First-principles data

[r²SCAN] PdAuZn in I4mm, +0.75% biaxial strain in the (001) plane: density of states within about 0.2 eV of the Fermi energy = 0.299 states/eV per atom, average vF = 8.807 10⁵ m/s, total energy per atom referenced to zero strain = 0.143 meV atom⁻¹, avg. in-plane stress (+ = tension) = -0.247 GPa
[HSE06] HfZr2TiN4 in Pmmm: density of states within about 0.2 eV of the Fermi energy = 0.262 states/eV per atom
[HSE06] ordered Ta0.5Nb0.5Co3 in Fm-3m, biaxially strained by +3% in the (110) plane: density of states within about 0.2 eV of the Fermi energy = 0.382 states/eV per atom, total energy per atom referenced to zero strain = 34.54 meV atom⁻¹, avg. in-plane stress (+ = tension) = 15.24 GPa
[r²SCAN] Zr6NiGa2 in P-62m, at a pressure of 2 GPa: density of states within about 0.2 eV of the Fermi energy = 1.074 states/eV per atom
[r²SCAN-L] NiCoO2 in R-3m: density of states within about 0.2 eV of the Fermi energy = 0.277 states/eV per atom, average vF = 3.158 10⁵ m/s
[LAK] Pt2S2SeTe in Pm, [010], [100] shear strain component = +0.75%: density of states within about 0.2 eV of the Fermi energy = 0.128 states/eV per atom
[PBEsol] TiWSSe3 in P3m1: density of states within about 0.2 eV of the Fermi energy = 0.327 states/eV per atom
[LDA] MoB3 in C2/m: density of states within about 0.2 eV of the Fermi energy = 0.309 states/eV per atom
[HSE06] Ti5Pd in P4/mmm: density of states within about 0.2 eV of the Fermi energy = 0.699 states/eV per atom
[vdW-DF3-opt2] SnSe in Fmm2, at 2 GPa: density of states within about 0.2 eV of the Fermi energy = 0.170 states/eV per atom, average vF = 5.038 10⁵ m/s
[EV93] Ti3SSe5 in P3m1: density of states within about 0.2 eV of the Fermi energy = 0.277 states/eV per atom
[PBEsol] Mg2Pd2Sn in Immm: density of states within about 0.2 eV of the Fermi energy = 0.391 states/eV per atom
[rSCAN] HfNbTi2N4 in Cmmm: density of states within about 0.2 eV of the Fermi energy = 0.413 states/eV per atom
[rev-vdW-DF2] ZrNiCuAl in F-43m, biaxially strained by -0.75% in the (001) plane: density of states within about 0.2 eV of the Fermi energy = 0.449 states/eV per atom, average vF = 3.735 10⁵ m/s, total energy per atom referenced to zero strain = 0.746 meV atom⁻¹, avg. in-plane stress (+ = tension) = -1.141 GPa
[TM] MnGa in Cmcm, [100], [010] shear strain component = +1.2%: density of states within about 0.2 eV of the Fermi energy = 0.672 states/eV per atom, average vF = 4.102 10⁵ m/s, spin polarization near EF = -34.44 %, maximum spin magnetic moment on a single atom = 3.157 μ_B
[r²SCAN+D3(BJ)-ATM+SOC] L12 HfPt3, biaxially strained by -0.75% in the (001) plane: density of states within about 0.2 eV of the Fermi energy = 0.052 states/eV per atom, total energy per atom referenced to zero strain = 2.267 meV atom⁻¹, avg. in-plane stress (+ = tension) = -3.083 GPa
[WC] LaAuSi in I-4m2: density of states within about 0.2 eV of the Fermi energy = 0.687 states/eV per atom
[PBEsol] WNb in Fd-3m, on the lattice of TaNb: density of states within about 0.2 eV of the Fermi energy = 0.764 states/eV per atom, average vF = 6.372 10⁵ m/s, ħω_p (directional average) = 7.565 eV, orientationally averaged ρλ figure of merit = 7.024 10⁻¹⁶ Ω m²
[HSE06] Pt7Ni2 in P-31m, biaxially strained by +2.4% in the (11-20) plane, cell otherwise fixed: density of states within about 0.2 eV of the Fermi energy = 0.491 states/eV per atom, spin polarization near EF = -20.90 %, maximum spin magnetic moment on a single atom = 1.512 μ_B
[MS-PBEl] Fe2Co3Ge in P-3m1, uniaxially strained by -1% along [0001]: density of states within about 0.2 eV of the Fermi energy = 0.396 states/eV per atom, spin polarization near EF = -15.99 %, maximum spin magnetic moment on a single atom = 2.992 μ_B
[r²SCAN] FeMn3B2 in Fmm2, +2% biaxial strain in the (001) plane: density of states within about 0.2 eV of the Fermi energy = 1.079 states/eV per atom, total energy per atom referenced to zero strain = 8.449 meV atom⁻¹, avg. in-plane stress (+ = tension) = 7.545 GPa
[LDA] W2HfSi2C5 in P3m1: density of states within about 0.2 eV of the Fermi energy = 0.542 states/eV per atom
[PBEsol] Sc2Ag3 in I4/mmm, at a pressure of 7.5 GPa: density of states within about 0.2 eV of the Fermi energy = 0.646 states/eV per atom
[r²SCAN] Nb3Ni2 in I4/mmm: density of states within about 0.2 eV of the Fermi energy = 0.874 states/eV per atom, ħω_p (directional average) = 4.902 eV, in-plane Drude plasma frequency = 5.432 eV, ħω_p,c = 3.615 eV, orientationally averaged ρλ figure of merit = 9.197 10⁻¹⁶ Ω m², in-plane ρ0 × λ (⊥ c) = 7.460 10⁻¹⁶ Ω m²
[LDA] A15 V3Au: density of states within about 0.2 eV of the Fermi energy = 1.751 states/eV per atom
[r²SCAN] MoVP in P-62m, in the unit cell of NbVP: density of states within about 0.2 eV of the Fermi energy = 0.834 states/eV per atom
[LDA] MoRu3 in Pmm2: density of states within about 0.2 eV of the Fermi energy = 0.919 states/eV per atom, average vF = 4.510 10⁵ m/s
[PBEsol] Ta3Ru4Cu in Pmmm, +4.5% uniaxial strain along [001], other dimensions held: density of states within about 0.2 eV of the Fermi energy = 0.345 states/eV per atom, total energy per atom referenced to zero strain = 32.17 meV atom⁻¹, σ_uniaxial (tensile > 0) = 14.90 GPa
[PBEsol] HgPbSnSe3 in P3m1: density of states within about 0.2 eV of the Fermi energy = 0.158 states/eV per atom
[SCAN] YAu2Al in Fm-3m: density of states within about 0.2 eV of the Fermi energy = 0.398 states/eV per atom, average vF = 8.624 10⁵ m/s
[LDA] TiV2Mo in F-43m: density of states within about 0.2 eV of the Fermi energy = 1.703 states/eV per atom, average vF = 3.735 10⁵ m/s
[LDA] SrCaZn2Si2 in P-3m1: density of states within about 0.2 eV of the Fermi energy = 0.250 states/eV per atom